First-principles data

sphalerite-type Al₀.₆₇Sc₀.₃₃N with Zn and Hf occupying 2.08% and 2.08% of the cation sublattice, respectively (stress-free, Al₃₀Sc₁₆HfZnN₄₈ SQS supercell, one configuration) was studied in LDA (remark: not checked against measurements), where its E − E_wz equals 113.2 meV per formula unit.

O-site N next to a Ga monovacancy in beta-Ga₂O₃ (Ga site: 4-fold O coordination, mean distance 1.84 Å, O site: 3-fold Ga coordination, mean distance 1.87 Å, net moment 1 μB (q = +1) and 2 μB (q = 0), metastable geometry for q = +1) was studied in DD-r²SCAN (remark: it has rearranged away from the named sites; the same atoms are lower as another defect; one charge is never the lowest (negative U); one vibration describes it poorly; from an extrapolated curve; such barriers missed their lab check, and real ones can be far lower), where its classical thermal barrier for electron capture from the 1D configuration-coordinate model, starting charge state +1 equals 0.71 eV.